First-principles data

Zr impurity replacing Hf at the 180° DW on (100) in the polar o-phase (Pca2_1) of Hf₀.₅Zr₀.₅O₂, with the tetragonal pattern reversed and the polar layers in register, cations ordered in planes that alternate along c, charge 0, defect at (0, 0, 0) of the non-polar parent's cell, one defect per 51 Å² of wall / r²SCAN+rVV10 / shortest bond length of Zr at its most favorable position at the domain wall: 2.03 Å / net Bader charge of Zr at its preferred position at the wall: 2.68 e / distance from Zr to its nearest bonded neighbour in the preferred domain: 2.04 Å / Bader charge of Zr in its preferred domain: 2.69 e
Zr impurity replacing Hf at the 180° DW on (010) in the polar o-phase (Pca2_1) of HfO₂, with the tetragonal pattern kept and the polar layers in register, at -1% biaxial strain across the polar axis, charge 0, defect at (0, 0, 0) of the non-polar parent's cell, one defect per 53 Å² of wall / r²SCAN+rVV10 / shortest bond length of Zr at its most favorable position at the domain wall: 2.02 Å / net Bader charge of Zr at its preferred position at the wall: 2.70 e / distance from Zr to its nearest bonded neighbour in the preferred domain: 2.02 Å / Bader charge of Zr in its preferred domain: 2.69 e